Q: What does r2SCAN+rVV10 on rescaled r2SCAN geometries give for the V_Ti–P complex in TiAl in No. 123 (7 Ti and 5 Al around P, with one Al hop giving V_Al + Al_Ti) (remark: not checked against measurements; run without spin, though r2SCAN would give the crystal moments)?
A: The ZPE-uncorrected E$_{bind}$(P_i–vacancy) with attraction taken as positive is 3.49 eV and the P–vacancy binding energy (relative to interstitial P, positive for attraction, with r2SCAN ZPE correction) is 3.54 eV.

Q: What does HSE06-D3(BJ)//r2SCAN+rVV10 give for the reaction Sn (second layer) + Si (top layer) → Sn (top layer) + Si (second layer) (direct exchange between the top two layers; the two bonded atoms swap places directly, with no adatom or vacancy to help) on Cl-covered Si(001)-2×1, strained by −1.5% in its plane (2.29 nm² cell) (remark: not checked against measurements)?
A: The E$_{act}$ is 3.10 eV, the E$_a$,rev is 3.12 eV and the max(E$_j$ − E$_i$) over all states i and later states j of the reaction path is 3.10 eV.

Task: estimate the rev-vdW-DF2 result for ring opening of adsorbed cyclo[CCCCHCHCH] to CCHCHCHCC* on Ir(111) (remark: this method missed its lab check).
Answer: E$_{TS}$ − E$_{IS}$, with the adsorbed reactant as initial state 0.97 eV

Q: What does PBEsol on r2SCAN geometries give for Na at an W site in a-WN (site-averaged) (remark: not checked against measurements; a learned potential made the glass)?
A: The site-substitution energy against elemental bulk Na and W is 0.69 eV.

Q: What does DD-RSH-CAM give for the point defect C$_{\mathrm{O}}$ in ZrO$_2$ in No. 137 (remark: an unsure finite-size correction)?
A: The (+6/−2) level relative to the valence band maximum is 4.11 eV and the (+6/−2) level's depth below the conduction band minimum is 2.56 eV.

Q: What does GGA-PBEsol give for wurtzite GaN doped with 33.3% Y on the cation sites (zero stress, one Ga$_{32}$Y$_{16}$N$_{48}$ special quasirandom structure (SQS), single-domain) (remark: the same calculation in r2SCAN+rVV10 missed its lab check)?
A: The piezoelectric charge constant d33 is 18.4 pm/V, the piezoelectric charge constant d31 is -8.0 pm/V, the piezoelectric charge constant d15 is -6.0 pm/V and the d33,f (clamped film, along c) is 9.47 pm/V.

Task: estimate the r2SCAN+rVV10 result for the (0001) surface of β-Si$_3$N$_4$ bearing 6.0 NH$_2$ and 6.0 NH per nm², after 0.7 NH$_2$ per nm² were replaced by F (1.50 nm² surface cell).
Answer: valence band maximum of the slab's upper half relative to vacuum -4.57 eV and E$_{LUMO}$ − E$_{vac}$ for the upper half of the slab -0.54 eV

Task: estimate the PBEsol on r2SCAN geometries result for an extra aluminum atom in organosilicate glass (SiCOH) with one methyl group per three Si (mean over the most stable site of each cell) (remark: not checked against measurements; the glass is a bond-switching model).
Answer: (+2/+1) level relative to the valence band maximum 0.44 eV and (+1/0) level relative to the valence band maximum 4.22 eV

Task: estimate the PBEsol on r2SCAN+rVV10 geometries result for a polar Pca2_1 Hf$_{0.5}$Zr$_{0.5}$O$_2$(001) slab between the Ti faces of two TiN(111) electrodes shorted together (8 cation planes thick, ordered alloy, rock-salt TiN strained to fit the film, abrupt single-domain model, polarization counted from cubic fluorite, with 1 O removed for each outermost cation at its top interface) (remark: not checked against measurements; a band edge is near the Fermi level in r2SCAN+rVV10, so carriers may spill into the film).
Answer: difference in average electron barrier height of the two interfaces (polarization up minus down) -0.23 eV

Task: estimate the scalar-relativistic ωB97M-V result for an isolated neutral Na–Ir atom pair (lowest electronic state found, head-on collision, vs. center-of-mass energy) (remark: not checked against measurements; lacks spin-orbit coupling, which matters here).
Answer: r$_{min}$(E = 1 eV) 1.886 Å, r$_{min}$(E = 3 eV) 1.748 Å, r$_{min}$(E = 10 eV) 1.501 Å, r$_{min}$(E = 30 eV) 1.251 Å and r$_{min}$(E = 100 eV) 0.994 Å

Q: What does B2GP-PLYP-D3(BJ)//ωB97X-D3(BJ) give for gaseous C2F5Cl (name: chloropentafluoroethane) (remark: not checked against measurements)?
A: The AEA (highly stretched anion) is 0.66 eV and the vertical detachment energy (VDE) of the highly stretched anion is 3.16 eV.

Q: What does RPBE at r2SCAN's lattice give for Al on Si's site next to Ge on Si's site in α-quartz SiO2 in P3221 (charge -1, C1 symmetry)?
A: The average distance between the defect Al atom and 4 neighboring O atoms is 1.748 Å.

Q: What does ωB97M-V//ωB97X-D3(BJ) give for gaseous HfI (name: hafnium monoiodide)?
A: The weight of Hf-centered 5d orbitals in the relaxed anion's excess-electron orbital is 87 %, the contribution from outside the free atoms' occupied shells to the extra electron's orbital in the optimised anion is 9 % and the RMS orbital radius of the additional electron in the relaxed negative ion is 1.7 Å.

Q: What does r2SCAN molecular dynamics give for one impact of a neutral 50 eV Ar atom on clean Si$_{0.5}$Ge$_{0.5}$(100) p(2x2) slab with tilted dimers (incident at 75° from the normal, on a line that passes 1.98 Å from Ge at the top and 1.95 Å from Si 0.9 Å below the top, slab at 0 K, at the moment of the greatest force on the projectile) (remark: one trajectory, not a mean)?
A: The force acting on the projectile is 9.3 eV/Å, the d(projectile–nearest Ge) is 2.06 Å, the depth of the impinging particle referenced to the topmost atom of the host (positive downwards) is -1.44 Å and the kinetic energy of the projectile is 45.46 eV.

Q: What does r2SCAN meta-GGA give for an O atom (bonded to 2 In and 1 Zn; 3.38 Å from the defect) at interstitial H (charge -1; as H on metal; nearest metals Ga at 1.6 Å, In at 2.5 Å, Zn at 3.3 Å, Zn at 3.3 Å and In at 3.3 Å) in amorphous phase of In-Ga-Zn-O with 2:2:1 cation stoichiometry (remark: not checked against measurements; a learned potential made the glass; usually not the lowest form at this charge; without the cell's charged background, about 0.2 eV higher per unit of positive charge; with the core hole its sign may differ)?
A: The O 1s binding energy shift without final-state effects, relative to the O average in the defect-free film is -0.59 eV and the O 1s binding energy shift in the initial-state approximation, relative to the same atom without the defect is 0.07 eV.

Q: What does HSE06 hybrid DFT give for a Si vacancy near the interface of pseudomorphic Si0.5Ge0.5 on Si(001) (4.9 Å into the Si0.5Ge0.5 from interface 1, at a site bonded to 2 Ge + 2 Si) (remark: one site in one model; this method missed its lab check)?
A: The defect transition level (0/-1) above E$_V$ of Si$_{0.5}$Ge$_{0.5}$ is 0.36 eV, the E$_C$ − E$_t$ (0/-1, Si$_{0.5}$Ge$_{0.5}$) is 0.38 eV, the E$_t$ − E$_v$ (0/-1), Si is 0.87 eV, the E$_{CBM}$(Si) − ε(0/-1) is 0.26 eV, the defect transition level (-1/-2) above E$_V$ of Si$_{0.5}$Ge$_{0.5}$ is 0.60 eV and the E$_C$ − E$_t$ (-1/-2, Si$_{0.5}$Ge$_{0.5}$) is 0.14 eV.